We ran HSE06 on r²SCAN geometries on an H atom (neighbours Zn at 1.77 Å (which has 3 O), In at 1.93 Å (4 O); nearest O at 2.65 and 2.70 Å) at an O vacancy holding one H (charge 0; as H on metal; the missing O was bonded to 2 In and 2 Zn; nearest metals In at 2.0 Å, Zn at 2.1 Å, In at 2.2 Å, Zn at 2.2 Å and Zn at 3.5 Å) in amorphous phase of In-Ga-Zn-O with 1:1:2 cation stoichiometry (remark: not checked against measurements; a learned potential made the glass; this form is never the stable one in HSE06) and found that its isotropic ¹H HFCC is 97 MHz, its A_min(¹H) (hyperfine principal value of smallest magnitude) is 91.0 MHz, its ¹H hyperfine interaction along the principal axis of second-strongest coupling is 93.0 MHz and its largest-magnitude principal value of the ¹H hyperfine tensor is 107 MHz.
We ran HSE06 on r²SCAN geometries on an H atom (neighbours In at 1.90 Å (which has 5 O), In at 1.97 Å (3 O); nearest O at 2.65 and 2.88 Å) at an O vacancy holding one H (charge 0; as H on metal; the missing O was bonded to 2 In and 1 Zn; nearest metals In at 1.6 Å, Zn at 2.4 Å, In at 2.4 Å, Ga at 3.0 Å and In at 3.7 Å) in amorphous InGaZnO4 of low density (4.75 g/cm³) (remark: not checked against measurements; a learned potential made the glass; it may ionize in a larger cell; this form is never the stable one in HSE06) and found that its isotropic ¹H HFCC is 172 MHz, its A_min(¹H) (hyperfine principal value of smallest magnitude) is 165 MHz, its ¹H hyperfine interaction along the principal axis of second-strongest coupling is 167 MHz and its largest-magnitude principal value of the ¹H hyperfine tensor is 183 MHz.
When an H atom (neighbours Zn at 1.75 Å (which has 4 O); nearest O at 2.53 and 2.64 Å; H at 0.922 Å) at an O vacancy holding two H (charge +1; as H2; the missing O was bonded to 2 Ga and 2 Zn; nearest metals Ga at 2.2 Å, Ga at 2.3 Å, Zn at 2.3 Å, Zn at 2.4 Å and Zn at 3.4 Å) in amorphous Ga-Zn oxide (Ga:Zn = 2:1) is calculated with LAK on r²SCAN geometries (remark: not checked against measurements; a learned potential made the glass; this form is never the stable one in HSE06), the isotropic ¹H HFCC is 177 MHz, the A_min(¹H) (hyperfine principal value of smallest magnitude) is 165 MHz, the ¹H hyperfine interaction along the principal axis of second-strongest coupling is 167 MHz and the largest-magnitude principal value of the ¹H hyperfine tensor is 198 MHz.
When an H atom (neighbours Zn at 1.66 Å (which has 2 O), In at 1.79 Å (5 O); nearest O at 2.62 and 2.64 Å) at an O vacancy with one H 3.0 Å away (charge 0; as H on metal; the missing O was bonded to 2 In and 2 Zn; the metals nearest to the vacant site are In at 1.8 Å, Zn at 2.1 Å, Zn at 2.1 Å, Zn at 2.5 Å and Zn at 3.4 Å) in amorphous In-Ga-Zn oxide (In:Ga:Zn = 2:1:3) is calculated with r²SCAN (remark: not checked against measurements; a learned potential made the glass; the structure isn't a minimum in HSE06; this form is never the stable one in HSE06), the isotropic ¹H HFCC is 20.2 MHz, the A_min(¹H) (hyperfine principal value of smallest magnitude) is 18.5 MHz, the ¹H hyperfine interaction along the principal axis of second-strongest coupling is 18.9 MHz and the largest-magnitude principal value of the ¹H hyperfine tensor is 23.0 MHz.
When an H atom (neighbours Ga at 1.52 Å (which has 3 O); nearest O at 2.62 and 2.70 Å) at an O vacancy holding one H (charge 0; as H on metal; the missing O was bonded to 3 Ga; nearest metals Ga at 1.5 Å, Ga at 2.9 Å, Ga at 3.1 Å, Ga at 3.2 Å and Ga at 3.3 Å) in gallium zinc oxide (amorphous, 5 Ga per 1 Zn) is calculated with LAK on r²SCAN geometries (remark: not checked against measurements; a learned potential made the glass; this form is never the stable one in HSE06), the isotropic ¹H HFCC is 1.3 MHz, the A_min(¹H) (hyperfine principal value of smallest magnitude) is 0.0 MHz, the ¹H hyperfine interaction along the principal axis of second-strongest coupling is 0.7 MHz and the largest-magnitude principal value of the ¹H hyperfine tensor is 3.0 MHz.